{"compound": "CaBeF₄", "space_group": "I4₁/a", "method": "DD-r²SCANH", "difference between the lowest direct and fundamental band gaps (E_dir − Eg) in DD-r2SCANH [eV]": 0.02}
{"compound": "Mg₄ReN₅", "space_group": "I4", "method": "DD-r²SCANH with spin-orbit coupling", "difference between the lowest direct and fundamental band gaps (E_dir − Eg) in DD-r2SCANH [eV]": 0.07}
{"compound": "ordered Mg₂.₅Zn₀.₅As₂", "space_group": "P3m1", "method": "DD-r²SCANH with spin-orbit coupling", "difference between the lowest direct and fundamental band gaps (E_dir − Eg) in DD-r2SCANH [eV]": 0.27}
{"compound": "MgC₂O₄", "space_group": "P2₁/c", "method": "DD-r²SCANH", "difference between the lowest direct and fundamental band gaps (E_dir − Eg) in DD-r2SCANH [eV]": 0.00}
{"compound": "CaC2", "space_group": "I4/mmm", "method": "DD-r²SCANH", "difference between the lowest direct and fundamental band gaps (E_dir − Eg) in DD-r2SCANH [eV]": 1.17}
{"compound": "2H-MoTe₂", "space_group": "P6₃/mmc", "method": "DD-r²SCANH with spin-orbit coupling", "difference between the lowest direct and fundamental band gaps (E_dir − Eg) in DD-r2SCANH [eV]": 0.07}
{"compound": "Cs₂RbCl₃", "space_group": "P3̄m1", "method": "DD-r²SCANH with spin-orbit coupling", "difference between the lowest direct and fundamental band gaps (E_dir − Eg) in DD-r2SCANH [eV]": 0.00}
{"compound": "Cs2HgZnF6", "space_group": "Fm-3m", "method": "DD-r²SCANH with spin-orbit coupling", "difference between the lowest direct and fundamental band gaps (E_dir − Eg) in DD-r2SCANH [eV]": 0.00}